DFT results

Task: estimate the r²SCAN+D3 result for tremolite (Ca2Mg5Si8O22(OH)2).
Answer: electronic permittivity 2.64

Q: What does PBEsol+U give for monoclinic Eu2W3O12 in C2/c (remark: on the crystal relaxed again in that, with a U of 8.8 eV on Eu and 6.2 eV on W)?
A: The electronic permittivity is 4.18.

In the lab, In2O3 (Ia-3) shows an electronic permittivity of 4.08 (single crystal).
Q: What does r²SCAN with spin-orbit coupling, by independent particles and with the shift to HSE06's gap give for cubic In2O3 (r²SCAN-relaxed geometry)?
A: The electronic permittivity is 3.96.